{"compound": "NdInO3", "space_group": "No. 62", "method": "r2SCAN for the defects, against the other code's G0W0 band edges", "p-type pinning level above the G0W0 valence band edge [eV]": 1.10, "E_CBM(G0W0) − E_F at the n-type doping limit [eV]": 0.26}
{"compound": "ZnIn2SnO6", "space_group": "R3", "method": "r2SCAN for the defects, against the other code's G0W0 band edges", "p-type pinning level above the G0W0 valence band edge [eV]": 2.81, "E_CBM(G0W0) − E_F at the n-type doping limit [eV]": -0.85}
{"compound": "KInO2", "space_group": "R-3m", "method": "r2SCAN for the defects, against the other code's G0W0 band edges", "p-type pinning level above the G0W0 valence band edge [eV]": 1.07, "E_CBM(G0W0) − E_F at the n-type doping limit [eV]": -0.50}
{"compound": "Al2SiTe", "space_group": "No. 122", "method": "r2SCAN for the defects, against the other code's G0W0 band edges", "p-type pinning level above the G0W0 valence band edge [eV]": 0.92, "E_CBM(G0W0) − E_F at the n-type doping limit [eV]": -0.12}
{"compound": "Sc2In4O9", "space_group": "No. 165", "method": "r2SCAN for the defects, against the other code's G0W0 band edges", "p-type pinning level above the G0W0 valence band edge [eV]": 1.25, "E_CBM(G0W0) − E_F at the n-type doping limit [eV]": -0.57}
{"compound": "ordered In0.25Ga1.75O3", "space_group": "No. 2", "method": "r2SCAN for the defects, against the other code's G0W0 band edges", "p-type pinning level above the G0W0 valence band edge [eV]": 1.53}
{"compound": "Ca2Sn2O5Cl2", "space_group": "I4/mmm", "method": "r2SCAN+rVV10 for the defects, against the other code's G0W0 band edges", "p-type pinning level above the G0W0 valence band edge [eV]": 2.44, "E_CBM(G0W0) − E_F at the n-type doping limit [eV]": -0.11}
{"compound": "TiGeO4", "space_group": "Cmmm", "method": "r2SCAN for the defects, against the other code's G0W0 band edges", "p-type pinning level above the G0W0 valence band edge [eV]": 1.14, "E_CBM(G0W0) − E_F at the n-type doping limit [eV]": -0.59}
{"compound": "Ti7SiO16", "space_group": "Pc", "method": "r2SCAN for the defects, against the other code's G0W0 band edges", "p-type pinning level above the G0W0 valence band edge [eV]": 1.86, "E_CBM(G0W0) − E_F at the n-type doping limit [eV]": -0.29}
{"compound": "ordered Sr0.75Ca0.25O", "space_group": "No. 221", "method": "r2SCAN for the defects, against the other code's G0W0 band edges", "p-type pinning level above the G0W0 valence band edge [eV]": 0.86, "E_CBM(G0W0) − E_F at the n-type doping limit [eV]": 0.91}
{"compound": "beta-TeO3", "method": "r2SCAN for the defects, against the other code's G0W0 band edges", "p-type pinning level above the G0W0 valence band edge [eV]": 1.33, "E_CBM(G0W0) − E_F at the n-type doping limit [eV]": -1.92}
{"compound": "Al2MoO6", "space_group": "P42/mnm", "method": "r2SCAN for the defects, against the other code's G0W0 band edges", "p-type pinning level above the G0W0 valence band edge [eV]": 1.47, "E_CBM(G0W0) − E_F at the n-type doping limit [eV]": -0.47}